rhombohedral lithium fluoride (LiF) (#166)
functional: DFT (r2SCAN)
reduction limit against Li: 0.00 V
capacity for Li of the first step of oxidation: 1033 mAh/g
capacity for Li of the first step of reduction: 0 mAh/g